EV93 run on ordered Rb2MgI0.5Cl0.5Br3 [C2/m, #12] (remark: doubtful) finished: harmonic average of the effective mass of holes over crystal directions = 1.126 mₑ
DFT-LDA run on Ga2InSe2Te [Cm, #8] finished: harmonic average of the effective mass of holes over crystal directions = 0.142 mₑ
TASK run on GaI4Y [C2/m, #12] finished: harmonic average of the effective mass of holes over crystal directions = 0.555 mₑ
MS-B86bl run on AsCdGaS [R3m, #160] finished: harmonic average of the effective mass of holes over crystal directions = 0.125 mₑ
r2SCAN meta-GGA run on Mg2O4Zr [C2/m, #12] finished: harmonic average of the effective mass of holes over crystal directions = 0.992 mₑ
r²SCAN+D3(BJ) run on S4SeTeW3 [Cm, #8] finished: harmonic average of the effective mass of holes over crystal directions = 0.789 mₑ, mixing energy relative to W3S5Te and W3Se5Te in the Cm structure = -2.771 meV atom⁻¹
TASK run on Cd2HgSSe2 [P3m1, #156] finished: harmonic average of the effective mass of holes over crystal directions = 0.245 mₑ
r2SCAN meta-GGA run on Cu3Ga3S2O4 [P-1] finished: harmonic average of the effective mass of holes over crystal directions = 2.227 mₑ
GGA-PBEsol run on F3Li2NaO3W [R3, #146] finished: harmonic average of the effective mass of holes over crystal directions = 3.960 mₑ, GH = 31.15 GPa, Hill Young's modulus EH = 78.49 GPa, elastic modulus C11 = 105.0 GPa, elastic modulus C12 = 35.51 GPa, elastic modulus C13 = 28.36 GPa
GGA-PBEsol run on ZrTi2Pt2NiGe3 [Cm] finished: harmonic average of the effective mass of holes over crystal directions = 0.653 mₑ, GH = 69.79 GPa, Hill Young's modulus EH = 182.7 GPa, maximum zone-centre vibrational frequency of the computational cell = 296.3 cm^-1, mixing energy relative to Ti3Pt2NiGe3 and Zr3Pt2NiGe3 in the Imm2 structure = 13.73 meV atom⁻¹, Poisson's ratio (Voigt–Reuss–Hill average) = 0.309
HSE12s run on ordered RbMg0.5Cd0.5F3 [Fm-3m, #225] (remark: doubtful) finished: harmonic average of the effective mass of holes over crystal directions = 5.736 mₑ
r2SCAN meta-GGA run on Ag4Hg2I4SSe [Cm, #8] (remark: doubtful: two programs disagree under PBEsol) finished: harmonic average of the effective mass of holes over crystal directions = 1.835 mₑ
MS1 run on BaHf2O6Pb [Fm-3m, #225] (remark: doubtful) finished: harmonic average of the effective mass of holes over crystal directions = 1.600 mₑ
PBEsol+D3(BJ) run on Cs2IBr3F2 [I4mm] (remark: doubtful) finished: harmonic average of the effective mass of holes over crystal directions = 2.015 mₑ
HSE06 hybrid DFT run on ordered IrSbTe0.75S0.25 [R3, #146] finished: harmonic average of the effective mass of holes over crystal directions = 0.274 mₑ, mixing energy relative to IrSbTe and IrSbS in the P213 structure = 49.69 meV atom⁻¹
r²SCAN+D3(BJ) run on Ca2PbI6 [P-31m], sheet, 1 layer finished: harmonic average of the effective mass of holes over crystal directions = 1.519 mₑ
HSEsol run on AgAuCl4Cs2F2 [Fmmm, #69] finished: harmonic average of the effective mass of holes over crystal directions = 0.802 mₑ
HISS run on AlO3V [P21/m, #11] (remark: not the ground state; doubtful) finished: harmonic average of the effective mass of holes over crystal directions = 2.792 mₑ
AK13 run on Be3Mg3NiO8 [C2/m, #12] finished: harmonic average of the effective mass of holes over crystal directions = 1.583 mₑ
GGA-PBEsol run on As2CsInMg [C2/m, #12] (remark: doubtful) finished: harmonic average of the effective mass of holes over crystal directions = 0.555 mₑ
r2SCAN meta-GGA run on AgGaP2S6 [C2] finished: harmonic average of the effective mass of holes over crystal directions = 0.892 mₑ, optical transition energy (median) = 6.011 eV
r²SCAN+rVV10+SOC run on InSbTe3 [Pnma, #62], sheet, 1L finished: harmonic average of the effective mass of holes over crystal directions = 0.373 mₑ
r²SCAN+D3(BJ)-ATM run on Na2LaSbTe2S2 [P2/m] finished: harmonic average of the effective mass of holes over crystal directions = 0.469 mₑ
TASK run on 2H-S2Sn [P-3m1, #164] (remark: doubtful) finished: harmonic average of the effective mass of holes over crystal directions = 0.725 mₑ
MGGAC run on Ga2Se5 [C2/m, #12] finished: harmonic average of the effective mass of holes over crystal directions = 0.511 mₑ
r2SCAN meta-GGA run on AgAlHg2S4 [Ama2, #40] finished: harmonic average of the effective mass of holes over crystal directions = 0.351 mₑ
mBEEF run on I6InLu [C2, #5], sheet, 2-layer (remark: doubtful) finished: harmonic average of the effective mass of holes over crystal directions = 0.819 mₑ
GGA-PBEsol run on FLaO3Si [P-62m, #189] finished: harmonic average of the effective mass of holes over crystal directions = 2.490 mₑ
r2SCAN meta-GGA run on La2MgO6Si [I4/m, #87] finished: harmonic average of the effective mass of holes over crystal directions = 1.519 mₑ
r2SCAN meta-GGA run on La2LuNbO7 [Ama2, #40] finished: harmonic average of the effective mass of holes over crystal directions = 1.604 mₑ
r2SCAN meta-GGA run on Zn12SbAs7O24 [P1] finished: harmonic average of the effective mass of holes over crystal directions = 3.940 mₑ, GH = 17.32 GPa, Hill Young's modulus EH = 44.27 GPa, maximum zone-centre vibrational frequency of the computational cell = 811.8 cm^-1, mixing energy relative to Zn3As2O6 and Zn3Sb2O6 in the P21/c structure = 0.532 meV atom⁻¹, Poisson's ratio (Voigt–Reuss–Hill average) = 0.278
GGA-PBEsol run on CuNbO3 [P21/c, #14] (remark: doubtful) finished: harmonic average of the effective mass of holes over crystal directions = 2.563 mₑ